- gallium nitride, complex of a substitutional Fe impurity at the Ga site and a substitutional Li impurity at the Ga site (Fe_Ga–Li_Ga), charge 0, spin 5/2, about C1 symmetry, nucleus: Ga with 4 N at 1.93 to 1.95 Å, 4.51 Å from the atom with the most spin: DFT-HSE06 (remark: the ground state is unsure; may be spin-contaminated) ⁶⁹Ga quadrupolar coupling constant C_Q 13.6 MHz, η 0.11, N↑ − N↓ in the atom's Voronoi cell -0.005 electrons, N_s↑ − N_s↓ in the atom's PAW sphere -0.006 electrons, net p-electron spin within the atom's projector augmented-wave sphere -0.010 electrons, d contribution to the site's PAW-sphere spin magnetisation 0.010 electrons
- beta-gallium(III) oxide, complex of a substitutional Cl impurity at the O site and a substitutional N impurity at the O site (Cl_O–N_O), charge +1, spin 1/2, on the O site with 3 Ga at a mean 1.91 Å and the O site with 3 Ga at a mean 1.87 Å, about C1 symmetry, nucleus: Ga with 3 O at 1.83 to 1.86 Å and 1 N at 1.89 Å, 1.89 Å from the atom with the most spin: DD-PBE0 on HSE06 geometries ⁶⁹Ga quadrupolar coupling constant C_Q 15.4 MHz, N↑ − N↓ in the atom's Voronoi cell -0.001 electrons